First-principles data

SiCl3N(CH3)2* dissociation to N(CH3)2* and SiCl3* on the Si termination of ZrSi2(021) (c < a < b setting) was studied in harmonic transition-state theory on rev-vdW-DF2 (remark: this method missed its lab check on barriers; a lower path, on which other bonds change too, may exist; only an estimate, as no saddle converged), where its log10 of the forward rate constant in s⁻¹ (200 °C) equals -1.9, its log10 of the forward rate constant in s⁻¹ (300 °C) equals 0.5, its log10 of the forward rate constant in s⁻¹ (400 °C) equals 2.3, its log10 of the backward rate constant in s⁻¹ (300 °C, per site at unit coverages) equals -10.2 and its log10 of the reaction probability per collision from the gas (300 °C) equals -11.5.

Within harmonic transition-state theory on RPBE//rev-vdW-DF2, Mo((CH3)3CN)2(N(CH3)2)2* dissociating to Mo((CH3)3CN)(N(CH3)2)2* + (CH3)3CN* on Mo(321) with θ(H) = 7.8 nm⁻² (1.67 nm² cell) (remark: may be too fast, as any rise to the separated fragments isn't counted; the reactant is unbound in this method, so this means little) is found to have a log10 of the forward rate constant in s⁻¹ (200 °C) of 12.8, a log10 of the forward rate constant in s⁻¹ (300 °C) of 12.8 and a log10 of the forward rate constant in s⁻¹ (400 °C) of 12.9.

Within harmonic transition-state theory on r2SCAN+rVV10//rev-vdW-DF2, scission of surface-bound CH3C(C)(CH2)NH2 into surface-bound CH3C(CH2)NH2 and a carbon adatom on Pt(111) (remark: the same calculation in rev-vdW-DF2 missed its lab check on barriers) is found to have a log10 of the forward rate constant in s⁻¹ (200 °C) of 7.4, a log10 of the forward rate constant in s⁻¹ (300 °C) of 8.7, a log10 of the forward rate constant in s⁻¹ (400 °C) of 9.5 and a log10 of the backward rate constant in s⁻¹ (300 °C, per site at unit coverages) of 2.4.

the reaction Ti(N(CH3)2)2Cl2* → Ti(N(CH3)2)Cl2* + N(CH3)2* on Si-terminated C54-TiSi2(111) precovered with 8.8 Si per nm² (1.36 nm² cell) was studied in harmonic transition-state theory on optB88-vdW//rev-vdW-DF2 (remark: the same calculation in rev-vdW-DF2 missed its lab check on clean surfaces' barriers; DFT didn't follow the whole path; may be too fast, as any rise to the separated fragments isn't counted), where its log10 of the forward rate constant in s⁻¹ (200 °C) equals 8.6, its log10 of the forward rate constant in s⁻¹ (300 °C) equals 9.2, its log10 of the forward rate constant in s⁻¹ (400 °C) equals 9.6 and its log10 of the reaction probability per collision from the gas (300 °C) equals -2.2.

the reaction Al(C2H5)2(EtCp)* → Al(C2H5)2* + (EtCp)* on Al-terminated Ni2Al3(10-11) was studied in harmonic transition-state theory on r2SCAN+rVV10//rev-vdW-DF2 (remark: the same calculation in rev-vdW-DF2 missed its lab check on barriers; an adsorbate's ring lies on the surface, and has nearly left its metal), where its log10 of the forward rate constant in s⁻¹ (200 °C) equals 12.4, its log10 of the forward rate constant in s⁻¹ (300 °C) equals 12.5 and its log10 of the forward rate constant in s⁻¹ (400 °C) equals 12.5.

AlH(CH3)2(ads) → AlH(CH3)(ads) + CH3(ads) on θ-CuAl2(001) (Al-terminated, I precoverage 6.8 nm⁻²) (1.46 nm² cell) was studied in harmonic transition-state theory on RPBE//rev-vdW-DF2 (remark: the surface itself rearranges; an adsorbed state may be short-lived), where its log10 of the forward rate constant in s⁻¹ (200 °C) equals -1.1, its log10 of the forward rate constant in s⁻¹ (300 °C) equals 1.2 and its log10 of the forward rate constant in s⁻¹ (400 °C) equals 2.8.

the reaction Rh(EtCp)(chd)* → Rh(cyclo[CH2CHCHCHCHCH])(EtCp)* + H* on Rh(111) precovered with 7.6 CO per nm² (1.57 nm² cell, chd: 1,3-cyclohexadiene) was studied in harmonic transition-state theory on rev-vdW-DF2 (remark: this method missed its lab check on clean surfaces' barriers; may be too fast, as any rise to the separated fragments isn't counted), where its log10 of the forward rate constant in s⁻¹ (200 °C) equals 6.2, its log10 of the forward rate constant in s⁻¹ (300 °C) equals 7.4 and its log10 of the forward rate constant in s⁻¹ (400 °C) equals 8.3.

Within harmonic transition-state theory on rev-vdW-DF2, the reaction SiH2Cl2* → SiH2Cl* + Cl* on Ni/Si-terminated NiSi(111) precovered with 2.6 PF3 per nm² (1.16 nm² cell) (remark: this method missed its lab check on clean surfaces' barriers; the saddle is mainly another motion than the bond's breaking) is found to have a log10 of the forward rate constant in s⁻¹ (200 °C) of 6.0, a log10 of the forward rate constant in s⁻¹ (300 °C) of 7.1, a log10 of the forward rate constant in s⁻¹ (400 °C) of 7.8, a log10 of the backward rate constant in s⁻¹ (300 °C, per site at unit coverages) of -4.7 and a log10 of the reaction probability per collision from the gas (300 °C, if the layer doesn't block it) of -6.3.

the reaction AlH(N(CH3)3)* → Al(N(CH3)3)* + H* on Al/Ru-terminated RuAl(110) was studied in harmonic transition-state theory on rev-vdW-DF2 (remark: this method missed its lab check on barriers), where its log10 of the forward rate constant in s⁻¹ (200 °C) equals 12.9, its log10 of the forward rate constant in s⁻¹ (300 °C) equals 13.0, its log10 of the forward rate constant in s⁻¹ (400 °C) equals 13.1 and its log10 of the backward rate constant in s⁻¹ (300 °C, per site at unit coverages) equals 13.1.

the reaction CH4* → CH3* + H* on Al-terminated NiAl(100) was studied in harmonic transition-state theory on RPBE//rev-vdW-DF2, where its log10 of the forward rate constant in s⁻¹ (200 °C) equals -1.0, its log10 of the forward rate constant in s⁻¹ (300 °C) equals 0.9, its log10 of the forward rate constant in s⁻¹ (400 °C) equals 2.2, its log10 of the backward rate constant in s⁻¹ (300 °C, per site at unit coverages) equals -1.5 and its log10 of the reaction probability per collision from the gas (300 °C) equals -11.9.

Within harmonic transition-state theory on rev-vdW-DF2, the elementary step acac* + H2O2* -> Hacac* + OOH* on the Cu(111) surface (Hacac: acetylacetone (enol), acac: acetylacetonate) (remark: this method missed its lab check on barriers; a lower minimum lies just before the saddle) is found to have a log10 of the forward rate constant in s⁻¹ (200 °C, per site at unit coverages) of 13.0, a log10 of the forward rate constant in s⁻¹ (300 °C, per site at unit coverages) of 12.8 and a log10 of the forward rate constant in s⁻¹ (400 °C, per site at unit coverages) of 12.4.

Within harmonic transition-state theory on rev-vdW-DF2, the reaction Sc(MeCp)2* → Sc(MeCp)* + (MeCp)* on Sc/Si-terminated ScSi(010) (axes c < a < b) (remark: this method missed its lab check on barriers; a much lower path may exist; DFT didn't follow the whole path) is found to have a log10 of the forward rate constant in s⁻¹ (200 °C) of -2.6, a log10 of the forward rate constant in s⁻¹ (300 °C) of 0.2, a log10 of the forward rate constant in s⁻¹ (400 °C) of 2.1 and a log10 of the backward rate constant in s⁻¹ (300 °C, per site at unit coverages) of 6.9.